Calculated properties

| Compound | System | Theory | Remark | Total cross section for ionization by electron impact at 50 eV [Å²] | Total cross section for ionization by electron impact at 70 eV [Å²] | Total cross section for ionization by electron impact at 100 eV [Å²] | Total cross section for ionization by electron impact at 200 eV [Å²] | Total cross section for ionization by electron impact at 500 eV [Å²] | Total cross section for ionization by electron impact at 1000 eV [Å²] |
|---|---|---|---|---|---|---|---|---|---|
| gaseous RuCpMe | name: (cyclopentadienyl)(methyl)ruthenium | binary-encounter-Bethe (BEB) theory on G0W0 levels//ωB97X-D3(BJ) | not checked against measurements | 22.7 | 23.6 | 22.7 | 17.9 | 10.4 | 6.31 |
| gaseous Mo(NtBu)2(NH2) | name: amidobis(tert-butylimido)molybdenum | binary-encounter-Bethe (BEB) theory on G0W0 levels//ωB97X-D3(BJ) | not checked against measurements | 35.4 | 37.2 | 36.0 | 28.4 | 16.6 | 10.1 |
| gaseous Ni(CO)2(PMe3) | name: dicarbonyl(trimethylphosphine)nickel | binary-encounter-Bethe (BEB) theory on G0W0 levels//ωB97X-D3(BJ) | not checked against measurements | 21.7 | 23.6 | 23.7 | 20.0 | 12.6 | 7.86 |
| gaseous Rh(Me-amd)2 | name: bis(N,N'-dimethylacetamidinato)rhodium | binary-encounter-Bethe (BEB) theory on G0W0 levels//ωB97X-D3(BJ) | not checked against measurements | 39.6 | 41.6 | 40.3 | 32.0 | 18.8 | 11.4 |
| gaseous SrO | name: strontium monoxide | binary-encounter-Bethe (BEB) theory on G0W0 levels//ωB97X-D3(BJ) | not checked against measurements | 10.2 | 9.92 | 9.12 | 6.80 | 3.82 | 2.27 |
| gaseous Ru(CO)2(tBu-dad) | name: dicarbonyl(1,4-di-tert-butyl-1,4-diazabutadiene)ruthenium | binary-encounter-Bethe (BEB) theory on G0W0 levels//ωB97X-D3(BJ) | not checked against measurements; a ground state's spin is unsure | 42.8 | 45.5 | 44.5 | 35.7 | 21.2 | 12.9 |
| gaseous NiF(iPr-amd) | name: (N,N'-diisopropylacetamidinato)fluoronickel | binary-encounter-Bethe (BEB) theory on Hartree-Fock orbitals with an ωB97M-V threshold | not checked against measurements | 23.5 | 25.8 | 26.0 | 21.8 | 13.4 | 8.33 |
| gaseous BCl2(NMe3) | name: dichloro(trimethylamine)boron | binary-encounter-Bethe (BEB) theory on G0W0 levels//ωB97X-D3(BJ) | not checked against measurements | 19.9 | 20.7 | 19.9 | 15.5 | 8.91 | 5.36 |
| gaseous VO(NH2) | name: amidooxovanadium | binary-encounter-Bethe (BEB) theory on G0W0 levels//ωB97X-D3(BJ) | not checked against measurements | 8.34 | 8.98 | 8.98 | 7.54 | 4.66 | 2.89 |
| gaseous Mo(EtCp)(CO) | name: carbonyl(ethylcyclopentadienyl)molybdenum | binary-encounter-Bethe (BEB) theory on G0W0 levels//ωB97X-D3(BJ) | not checked against measurements | 28.0 | 29.1 | 28.1 | 22.1 | 12.9 | 7.81 |
| gaseous Sb(SiMe3)2 | name: bis(trimethylsilyl)antimony | binary-encounter-Bethe (BEB) theory on G0W0 levels//ωB97X-D3(BJ) | not checked against measurements | 32.0 | 32.5 | 30.5 | 22.9 | 12.9 | 7.69 |
| gaseous Si(OtBu)3 | name: tris(tert-butoxo)silicon | binary-encounter-Bethe (BEB) theory on G0W0 levels//ωB97X-D3(BJ) | not checked against measurements | 40.7 | 43.4 | 42.4 | 33.8 | 19.9 | 12.1 |
| gaseous WSCl3 | name: trichlorosulfidotungsten | binary-encounter-Bethe (BEB) theory on G0W0 levels//ωB97X-D3(BJ) | not checked against measurements | 18.3 | 18.9 | 17.9 | 13.8 | 7.87 | 4.72 |
| gaseous TiCp(NH2)2 | name: diamido(cyclopentadienyl)titanium | binary-encounter-Bethe (BEB) theory on G0W0 levels//ωB97X-D3(BJ) | not checked against measurements | 21.4 | 22.5 | 21.8 | 17.3 | 10.2 | 6.20 |
| gaseous Ga(acac)2 | name: bis(acetylacetonato)gallium | binary-encounter-Bethe (BEB) theory on G0W0 levels//ωB97X-D3(BJ) | not checked against measurements | 32.3 | 34.7 | 34.3 | 28.2 | 17.1 | 10.6 |
| gaseous HfF3(NH3) | name: amminetrifluorohafnium | binary-encounter-Bethe (BEB) theory on G0W0 levels//ωB97X-D3(BJ) | not checked against measurements | 9.66 | 10.8 | 11.1 | 9.63 | 6.11 | 3.83 |